First-principles data

[r²SCAN] ZnBeO2 (space group I-42d, No. 122), temperature: 300: lattice thermal conductivity in its best direction at 300 K by the Boltzmann equation in r2SCAN = 28.29 W/(m K), mean lattice thermal conductivity with one isotope of each element at 300 K by the Boltzmann equation in r2SCAN = 28.24 W/(m K), share of the heat-carrying phonons' scattering that is by four-phonon collisions at 300 K by the Boltzmann equation in r2SCAN = 4.1 %, free path beyond which half of the heat is carried at 300 K by the Boltzmann equation in r2SCAN = 156.7 nm, lattice thermal conductivity along a at 300 K by the Boltzmann equation in r2SCAN = 28.29 W/(m K), lattice thermal conductivity along b at 300 K by the Boltzmann equation in r2SCAN = 28.29 W/(m K)
[r²SCAN] 2H-LiNbS2: bulk modulus = 87 GPa
[r²SCAN] Li6BeO4 (space group Pmmn, No. 59): calculated band gap = 6.03 eV
[r²SCAN] Ba8Hf7TiO24 (space group Pm-3m): bulk modulus = 172 GPa
[HSEsol] Be2PH (space group Cmcm, No. 63): formation energy = -0.21 eV per atom
[Boltzmann equation in r2SCAN] Zn2AuGaTe4 (space group I-42m, No. 121), temperature: 300: mean lattice thermal conductivity at 300 K by the Boltzmann equation in r2SCAN = 1.51 W/(m K), lattice thermal conductivity in its worst direction at 300 K by the Boltzmann equation in r2SCAN = 1.31 W/(m K), ratio of the best direction's lattice thermal conductivity to the worst's at 300 K by the Boltzmann equation in r2SCAN = 1.22, mean width of the phonons, as a share of their frequency, at 300 K by the Boltzmann equation in r2SCAN = 3.53 %, share of the lattice thermal conductivity that is tunnelling between modes at 300 K by the Boltzmann equation in r2SCAN = 6.24 %
[r²SCAN] MgZnO2 (space group Pmc21): bulk modulus = 137 GPa
[r2SCANh] BaCdSnP2 (space group R-3m, No. 166): calculated least direct gap = 0.65 eV, density = 5.34 g/cm³, energy above competing phases = 35 meV/atom